α-GaN, Be-Be pair (BeGa–BeGa), charge -1, spin 1/2, about Cs symmetry, nucleus: Ga with 4 N at 1.93 to 1.98 Å, 2.88 Å from the atom with the most spin; r2SCAN on HSE06 geometries; CQ(⁶⁹Ga): -11.1 MHz; atomic spin population (Voronoi partitioning): -0.003 electrons